Calculated properties

orthorhombic AuAg₂ (Cmcm, #63)
functional: HSE06
cell volume per atom: 18 Å³/atom

KLu2FeSe6 (R-3)
functional: PBEsol
cell volume per atom: 26 Å³/atom